Formula; Space group; System; Theory; Work function [eV]
LaPtAlSi2; I4mm; (100) surface, 6.5 Å film; HISS; 3.99
orthorhombic BiIn2Au3; Cmcm, no. 63; (010) facet, t_film = 11.5 Å; DFT-LDA; 4.25